Computed values

At the r²SCAN level, RbPd2P2 in #15 shows a density of 5.06 g/cm³, an energy above competing phases of -16 meV/atom, a cohesive energy of 3.73 eV/atom and a states at Fermi level of 0.28 per eV per atom.